Computed values

Bi2 Br7 Rb1 in P-1
functional: r²SCAN+rVV10
remark: without LO-TO splitting
highest optical phonon frequency at Γ: 198 1/cm

Bi1 Cs2 O6 Re1 in R3m
functional: r²SCAN, of the electrons alone, at long wavelengths
index of refraction (n): 2.186
refractive index anisotropy (Δn): 0.196

yttrium platinum antimonide (YPtSb) in P63mc
functional: PBEsol, Reuss's bound at 300 K
bulk modulus in the Reuss approximation at 300 K calculated with the PBEsol functional: 97.6 GPa

Cl1 P1 S1 in Cmce
functional: HSE06
theoretical smallest valence-to-conduction band separation at the same k-point: 3.17 eV

Zn3Te2I2 in P-4m2
functional: r²SCAN+D4
magnitude of the exchange splitting of the valence band edge: 0.00 eV

alpha-zirconium nitride iodide
functional: r2SCAN
DOS effective mass m_d* for holes: 0.69 mₑ
energy separation between the highest and second-highest valence bands at the VBM k-point: 0.25 eV
closest approach in energy of the top valence band to the next lower band around the VBM: 0.17 eV
average in-plane electron effective mass: 0.31 mₑ

Ba4 Br1 I1 N2 in R-3m
functional: r²SCAN+rVV10 with independent particles and HSE06's gap, where absorption reaches 1 per μm
remark: 0.52 eV above the gap
photon energy at which the absorption coefficient reaches 1 μm⁻¹: 2.44 eV

Au1 Rb2 Tl1 in I4/mmm
functional: r²SCAN, from the optical spectrum
conduction-electron plasma energy: 2.55 eV